adsorbate-free Rh(111), surface Rh atom (bonded to 9 Rh, and to Co of the adsorbate; level with the adsorbate-free surface's top heavy atom) beside intact adsorbed CoCp(CO)2, coverage 1.01 per nm² by r2SCAN+rVV10 (remark: at best metastable, as a reacted form is lower) → minimum bond distance r_min(Rh–Rh) 2.65 Å, maximum Rh–Rh bond length 2.73 Å, substrate–adsorbate bond distance d(Rh–Co) 2.63 Å
sandwich of non-crystalline SiO2 between tungsten (110) slabs enriched in oxygen by 1.8 atoms per nm², O atom (bonded to 2 Si at 1.62 to 1.64 Å with an angle of 130°; 4.7 Å into the amorphous SiO2 from the electrode's outer plane) in a stack by PBEsol ΔSCF on r2SCAN geometries (remark: atoms' shifts narrowly missed their lab check; one small model of the interface; the stack has a lower, rebuilt form; the shift's zero is unsure by a few tenths of an eV) → EB − ⟨EB⟩ for O 1s (average taken in amorphous SiO2, 3–5.5 Å from the metal) 0.07 eV, initial-state shift of the oxygen 1s binding energy from its average in the amorphous SiO2 at distances of 3 to 5.5 Å from the metal -0.13 eV, final-state part of the O 1s CLS (vs. a-SiO2 mean, 3–5.5 Å from the metal) 0.20 eV
gas-phase abstraction from RhCl(PF3)2 by SiH3 to form Rh(PF3)2 and SiH3Cl by transition-state theory with Eckart tunneling on PBE0-D3(BJ)//ωB97X-D3(BJ) (remark: not checked against measurements; in ωB97M-V at 300 °C it's limited by collisions, so only an upper bound; part of the path wasn't followed, so the barrier may be higher; overstated, as the saddle lies below the reactants) → log10 k at 100 °C (high-pressure limit, k in cm³ molecule⁻¹ s⁻¹) -9.4, log10 k at 200 °C (high-pressure limit, k in cm³ molecule⁻¹ s⁻¹) -9.3, log10 k at 300 °C (high-pressure limit, k in cm³ molecule⁻¹ s⁻¹) -9.3, log10 k at 400 °C (high-pressure limit, k in cm³ molecule⁻¹ s⁻¹) -9.3
SiO2 (P3121, no. 152), α-quartz structure, in shear on (11-20) along [0001], other stresses relaxed by r²SCAN (remark: the indices depend on the axes' setting, which may be turned 180° about c from the usual one) → relative volume change at 10.5% shear strain 2.6 %
OH-terminated amorphous Al2O3 (7.2 OH nm⁻²), reaction C8H17S* + H* → OctSH at a full inhibitor layer of 1-octanethiol (bound by OctSH + OH* → C8H17S* + H2O; 4.5 per nm²), 1.11 nm² cell by transition-state theory on r2SCAN+rVV10 (remark: this method missed its lab check on layers' densities and losses; one patch of a glass that a learned potential made; the loss may only thin the layer; the saddle may be that of another motion; the slab has a lower form) → log₁₀ of the net reaction rate per surface site (s⁻¹) at 150 °C, side reactions ignored -0.3, log₁₀ of the net reaction rate per surface site (s⁻¹) at 250 °C, side reactions ignored 2.4, log₁₀ of the net reaction rate per surface site (s⁻¹) at 350 °C, side reactions ignored 4.2, log₁₀ of the net reaction rate per surface site (s⁻¹) at 450 °C, side reactions ignored 5.5
Si3N4 (amorphous, surface NH2: 4.3 nm⁻², surface NH: 4.3 nm⁻²), band of the Si-N stretch of NH bonded to two Si (mixed with the rock of NH2 bonded to Si; bend of NH bonded to two Si; one mode per cell), 1.2 nm² cell by PBEsol (remark: such values missed their lab check in r2SCAN+rVV10; one small patch, and a learned potential made the glass; less sure, as it couples to atoms that were held) → harmonic frequency ω 872 cm⁻¹
an isolated pair of neutral C and Rh atoms, lowest electronic state found, classical scattering by the repulsive part of the potential, by centre-of-mass energy by scalar-relativistic MP2 (remark: not checked against measurements; far from CCSD(T), as second order isn't enough) → diffusion cross section at 100 eV 2.27 Å², diffusion cross section at 300 eV 1.43 Å², diffusion cross section at 1000 eV 0.695 Å², diffusion cross section at 3000 eV 0.306 Å²
gas-phase ion-pair process e⁻ + PH(OH) → PH⁺ + OH⁻ + e⁻ by PBE0-D3(BJ)//ωB97X-D3(BJ) (remark: not checked against measurements) → thermochemical threshold at 0 K 12.41 eV